DFT results

KLiSi2O5 [#4]
functional: r2SCAN+rVV10
net magnetic moment: 0.00 μB per atom

NaBO2 [#4]
functional: r2SCAN+rVV10
net magnetic moment: 0.00 μB per atom